First-principles data

Task: estimate the PW6B95-D3(BJ)//ωB97X-D3(BJ) result for the homogeneous gas reaction in which GeH2Cl2 and SiH4 swap ligands to yield GeH3Cl and SiH3Cl (remark: not checked against measurements).
Answer: enthalpy change from reactants to products at 298 K -15.9 kJ/mol

Q: What does r2SCAN meta-GGA give for the Ti-H pair (Ti on Ir's site and interstitial H) in Ir [No. 225] (separated by 3.37 Å, 3 host atoms adjacent to both, 6 Ir around H, 108-site supercell)?
A: The V_rel(pair) − ΣV_rel(isolated defects) is 0.0 Å3, the maximum host-atom displacement is 0.05 Å, the Ti Bader charge is 1.58 e, the shortest titanium-iridium distance is 2.70 Å, the displacement of Ti from the ideal lattice site is 0.01 Å and the H Bader charge is 0.01 e.

Q: What does r2SCAN+rVV10 give for Be/Hf co-doped zinc-blende AlN (8.33% Be and 8.33% Hf, as fractions of cation sites) (zero stress, one Al40Be4Hf4N48 special quasirandom structure (SQS))?
A: The effective coordination number of N is 4.0 and the mean bond length at N sites is 1.897 Å.

Task: estimate the DD-PBE0 on HSE06 geometries result for the Li_Ga–Be_Ga pair in β-Ga2O3 (charge state 0, total spin 1/2, Ga sites with CN = 4 (avg. Ga–O 1.84 Å) and CN = 4 (avg. 1.84 Å), point group ≈ C1).
Answer: total spin population on the Be atoms 0.00 electrons, total spin population on the Ga atoms -0.02 electrons, total spin population on the Li atoms 0.00 electrons and total spin population on the O atoms 1.02 electrons

Q: What does r2SCAN meta-GGA give for one impact of a neutral 25 eV Ar atom on α-quartz SiO2(0001) with 9.7 geminal silanols per nm², after adding 2.8 HF per nm² (along the surface normal, aiming point 0.1 Å from the uppermost Si atom, trajectory missing H 1.6 Å above the top by 1.57 Å and O 1.6 Å above the top by 1.78 Å, 0 K slab) (remark: not checked against measurements; one trajectory, not a mean)?
A: The E(relaxed slab) + E(departed species at rest) − E(initial slab) − E(free projectile) is 1.22 eV.

Task: estimate the r2SCAN meta-GGA result for a Zn atom (bonded to 4 O and 1 H; to 4 O without the defect; 2.07 Å from the defect) at an O vacancy holding one H (charge -1; as H on metal; the missing O was bonded to 4 Zn; nearest metals Zn at 1.8 Å, Zn at 1.9 Å, Zn at 2.1 Å, Zn at 2.1 Å and Ga at 3.5 Å) in non-crystalline In–Ga–Zn oxide with [In]:[Ga]:[Zn] = 5:1:6 (remark: not checked against measurements; a learned potential made the glass; it may ionize in a larger cell; metals trap two of the electrons, and in HSE06 such forms are almost never as stable as charge +1; without the cell's charged background, about 0.2 eV higher per unit of positive charge; with the core hole its sign may differ).
Answer: Zn 1s binding energy shift in the initial-state approximation, relative to the Zn mean in the pristine film 0.51 eV and initial-state contribution to the Zn 1s binding energy shift, referenced to the same atom with no defect present 0.08 eV

Q: What does PBEsol on HSE06 geometries give for the N_O–Mg_In pair in bixbyite In2O3 [No. 206] (charge +1, spin 1/2, on the In site with 6 O at a mean 2.19 Å, about C1 symmetry, nucleus: Mg with 5 O at 2.02 to 2.12 Å and 1 N at 2.34 Å, part of the defect, 2.34 Å from the atom with the most spin)?
A: The C_Q(²⁵Mg) is 11.0 MHz and the integrated spin magnetization in the atom's Voronoi volume is 0.015 electrons.

Task: estimate the r2SCAN meta-GGA result for an In atom (with a share of the trapped electrons; neighbours O at 2.13, 2.19 and 2.25 Å; nearest metal In at 2.90 Å; 4.35 Å from the defect) at interstitial H (charge -1; as a hydroxyl; nearest metals In at 2.6 Å, Zn at 2.6 Å, In at 2.7 Å, Ga at 2.8 Å and Ga at 3.0 Å) in non-crystalline In–Ga–Zn oxide with [In]:[Ga]:[Zn] = 3:2:1 (remark: not checked against measurements; a learned potential made the glass; it may ionize in a larger cell; metals trap two of the electrons, and in HSE06 such forms are almost never as stable as charge +1; without the cell's charged background, about 0.2 eV higher per unit of positive charge; with the core hole its sign may differ).
Answer: In 1s binding energy shift in the initial-state approximation, relative to the In mean in the pristine film 0.15 eV and initial-state contribution to the In 1s binding energy shift, referenced to the same atom with no defect present -0.15 eV

Q: What does r2SCAN meta-GGA give for S_i diffusion in TiSi [No. 62] (highest saddle point on the [010] migration path, S adjacent to 2 Si and 3 Ti)?
A: The S Bader charge is -1.53 e and the V_Bader(S) is 17.3 Å3.

Q: What does binary-encounter-Bethe (BEB) theory on G0W0 levels//ωB97X-D3(BJ) give for gaseous Zr(NCO)(NMe2)3 (name: tris(dimethylamido)(isocyanato)zirconium) (remark: not checked against measurements)?
A: The total ionization cross section at an incident electron energy of 10 eV is 0.715 Å², the total ionization cross section at an incident electron energy of 12 eV is 2.21 Å², the total ionization cross section at an incident electron energy of 15 eV is 5.32 Å², the total ionization cross section at an incident electron energy of 20 eV is 12.9 Å², the total ionization cross section at an incident electron energy of 30 eV is 24.0 Å² and the total ionization cross section at an incident electron energy of 50 eV is 33.3 Å².

Q: What does r2SCAN on HSE06 geometries give for the point defect Nb_Al in α-Al2O3 (q = 0, S = 1, approximate C3 symmetry)?
A: The total spin population on the Al atoms is 0.05 electrons, the total spin population on the Nb atoms is 1.50 electrons and the total spin population on the O atoms is 0.45 electrons.

Task: estimate the r2SCAN meta-GGA result for the Ni-O pair (Ni on Ru's site and interstitial O) in Ru [P63/mmc] (96-site supercell, 3.11 Å apart, sharing 2 host neighbours, O beside 4 Ru).
Answer: shortest oxygen-ruthenium distance 1.87 Å

Q: What does r2SCAN+rVV10 give for the reaction B(C2H5)3(g) + H* → B(C2H5)2* + C2H6(g) (exchange with a surface group; the molecule's C atom bonds to the surface group's H atom, and the rest of the molecule stays on the surface) at a surface N adatom on H-covered AlN(0001)-2×2 with N adatoms (1.00 nm² surface cell) (remark: includes a rearrangement of the surface)?
A: The zero-point vibrational energy (ZPVE) correction to the adsorption energy prior to reaction is 0.03 eV.

Q: What does rev-vdW-DF2//r2SCAN+rVV10 give for the reaction HF(g) → HF(surface, split or whole) on fluorinated monoclinic HfO2(-111) (restructured, F-bearing) after a surface uptake of 6.1 HF nm⁻² (surface unit cell of 1.31 nm²) (remark: not checked against measurements; a rebuilt layer, which a real surface needn't reach)?
A: The ΔE_r averaged over coverage from 0 to this value is -1.10 eV and the mean ΔE_rxn from 4.6 nm⁻² up to this coverage is -1.00 eV.

Q: What does HSE06 hybrid DFT give for the H_i–Si_Y pair in cubic Y2O3 [No. 206] (charge +1, spin 1/2, on the Y site with 6 O at a mean 2.28 Å, about C1 symmetry, nucleus: O with 1 H at 1.00 Å and 3 Y at 2.26 to 2.37 Å, 3.1 Å from the atom with the most spin) (remark: this charge is never the stable one)?
A: The ¹⁷O A-tensor eigenvalue of smallest magnitude is -50.4 MHz, the intermediate-magnitude principal value of the ¹⁷O hyperfine tensor is -50.7 MHz, the principal component of A(¹⁷O) with the largest absolute value is -96.8 MHz and the core-polarization contribution to the ¹⁷O isotropic hyperfine coupling constant is 11.9 MHz.

Q: What does r2SCAN on HSE06 geometries give for the H_i–N_P pair in GaP (0 charge state, S = 1/2, near-C3v symmetry)?
A: The total spin population on the Ga atoms is 0.46 electrons, the total spin population on the H atoms is 0.20 electrons, the total spin population on the N atoms is 0.09 electrons and the total spin population on the P atoms is 0.26 electrons.

Q: What does PBE0-D3(BJ) on r2SCAN+rVV10 geometries give for the reaction La-O + H2 → La-H + H-O of one molecule with one La-O bond in LaAlO3 in the amorphous state (for a single typical 2.64 Å bond, target La 7-fold coordinated by O, leaving O attached to 2 Al and 1 La at 92° and 113° to the bond) (remark: barely checked against measurements; a learned potential made the glass; other bonds change too; probably about 0.2 eV too low, to judge by coupled cluster on molecules; the search is unsure in glasses with a metal; the attacked bond doesn't fully break)?
A: The E_TS (vs. free gas + empty glass) is 1.81 eV and the activation energy relative to the molecule's lowest-energy state next to the bond is 1.70 eV.

Q: What does PBEsol + transition-state theory with r2SCAN vibrations give for the point defect Si_i in LaSi2 [No. 141] (remark: the same calculation in r2SCAN missed its lab check on diffusion in compounds; a lower path may exist)?
A: The log10 of the defect diffusivity in the basal plane in cm²/s at 300 °C is -6.7.

Task: estimate the RPBE//rev-vdW-DF2 result for the reaction RuF5* + H* → RuF4* + HF* on Al-terminated RuAl(100) precovered with 14.9 H per nm² (1.07 nm² cell) (remark: the layer rearranges into a higher form than its reference, and a lower one may exist; only an estimate, as no saddle converged).
Answer: activation barrier with respect to the separately adsorbed reactants 2.64 eV

Task: estimate the LAK on r2SCAN geometries result for an O atom (bonded to 3 In; 3.43 Å from the defect) at an O vacancy with one H 4.1 Å away (charge -1; as H on metal; the missing O was bonded to 1 In and 2 Ga; the metals nearest to the vacant site are In at 1.6 Å, In at 1.6 Å, In at 2.9 Å, In at 3.2 Å and Ga at 3.5 Å) in amorphous In-Ga-O with In:Ga = 2:1 (remark: such values missed their lab check; a learned potential made the glass; metals trap two of the electrons, and in HSE06 such forms are almost never as stable as charge +1; the sign means little, as η is near 1).
Answer: nuclear quadrupole coupling constant C_Q of ¹⁷O -3.97 MHz

Task: estimate the harmonic transition-state theory on RPBE//rev-vdW-DF2 result for Si transfer from adsorbed SiN(CH3)2 to the Co/Si-terminated CoSi2(110) surface to give N(CH3)2* and Si*.
Answer: log10(k_1/s⁻¹), forward step, T = 200 °C -3.3, log10(k_1/s⁻¹), forward step, T = 300 °C -0.7, log10(k_1/s⁻¹), forward step, T = 400 °C 1.1 and log₁₀(k_−1/s⁻¹), reverse step, per site with θ = 1 for each reacting adsorbate, T = 300 °C 5.2

Task: estimate the RPBE on r2SCAN geometries result for In migration by the vacancy mechanism in Ti3SiC2 [P63/mmc] (on Si's site, paired with a vacancy of Si) (remark: not checked against measurements; activation energies built on it missed their lab check).
Answer: activation energy for migration within the (001) plane 0.88 eV and highest saddle-point energy for solute jumps, relative to the most stable solute–vacancy pair 0.88 eV

Task: estimate the r2SCAN+rVV10//rev-vdW-DF2 result for the reaction Ni(CH2CHCH2)(Cp)* → Ni(CH2CHCH)(Cp)* + H* on Al/Ni-terminated NiAl(110) precovered with 3.0 (Cp) per nm² (1.64 nm² surface supercell) (remark: the same calculation in rev-vdW-DF2 missed its lab check on clean surfaces' barriers; the barrier may be too high, as the path starts above the reactants' lowest state; the clean surface was searched harder than the layer; the clean surface's cell may differ in width).
Answer: transition-state energy relative to that on the clean surface, both referenced to the gas phase 0.84 eV

Q: What does GGA-PBEsol give for the band of the symmetric Mo-S stretch of SH bonded to three Mo (one mode per cell) at the reacting site after the step H2S → SH* + H* (H2S dissociates at a bond to H) on Mo(110) covered by half a monolayer of O in 3-fold hollow sites with (2×1) periodicity (1.1 nm² supercell) (remark: not checked against measurements; the product may have lower forms)?
A: The infrared intensity per cell for polarization perpendicular to the surface is 1.1 km/mol.